{"formula": "LuTiNi11", "sg": "Imm2", "xc": "DFT-PBE", "enthalpy of formation [eV per atom]": -0.26}
{"formula": "Zn2NiPd", "sg": "P4/mmm", "xc": "DFT-PBE", "enthalpy of formation [eV per atom]": -0.38}